Simulation summary

Co₂NbScSb₂ (Pmn2₁), neutral cobalt antisite on the scandium site (Co_Sc), 24-site supercell by GW (G₀W₀@r²SCAN) -> computed largest spacing between adjacent energy levels near the Fermi level 0.807 eV, computed occupied-unoccupied gap 0.807 eV
In₂ScN₃ (010) surface (Immm), 9.3 Å thick layer by HSEsol -> ionisation energy 4.6 eV
La5GaSe4 (I4/m) by r2SCAN -> unit-cell parameter a 9.756 Å, c 6.140 Å
ZrSnBr₆ (C2/m) by rVV10 -> volume 33 Å3/atom